DFT results

## RuTl3Cl7 (Cm)
r2SCAN+rVV10 results
average Bader volume of Tl: 30.6 Å^3
average Bader volume of Ru: 12.7 Å^3
average Bader volume of Cl: 28.5 Å^3